Calculated properties

## CuTlO2 [Cmcm, #63]
r²SCAN results
minimum eigenvalue of the hole effective-mass tensor: 0.93 m₀
highest hole effective mass in any crystal direction: 4.26 m₀
energy separation between the highest and second-highest valence bands at the VBM k-point: 0.65 eV
minimum energy separation to the next conduction band for states near the CBM: 0.00 eV
min[E_VB1(k) − E_VB2(k)] for the top two valence bands near the VBM (r2SCAN): 0.56 eV

## Sn2BO3Br [P321, #150], gap: HSE06, wavelength: 589, thickness: 500
r²SCAN+rVV10 with independent particles and HSE06's gap, where absorption reaches 1 per μm results
remark: by direct transitions alone, 0.23 eV above the indirect gap
optical absorption edge taken at α = 1 μm⁻¹: 3.50 eV

## ZnZr5Sb3 [P6_3/mcm, #193]
r²SCAN results
transport spin polarisation P_t (negative for minority spin): 0.0 %
minimum plasma frequency over all directions: 2.43 eV
highest Drude plasma frequency along any direction: 2.52 eV
resistivity–mean free path product: 30.1 10⁻¹⁶ Ω m²
product of bulk resistivity and mean free path along the most favourable axis: 29.9 10⁻¹⁶ Ω m²
ρλ figure of merit along the least favorable axis: 30.5 10⁻¹⁶ Ω m²

## InGaTeO6 [P312]
HSE results
volume: 11 Å^3/atom